First-principles data

formula & space group & method & vibrational free energy F_vib at T = 600 K (SCPH, r²SCAN-corrected ML potential) [meV per atom] & equilibrium volume at 600 K (SCPH, r2SCAN-corrected MLIP) [Å³/atom] & SCPH anharmonicity parameter σ at T = 600 K with an interatomic potential corrected to the r2SCAN level \\
\hline
Cd3Pb2O7 & Cmc21 & self-consistent phonons (a learned potential corrected by r²SCAN, on DFT's structure as the potential relaxed it when warm) & -101.7 & 13.98 & 0.37 \\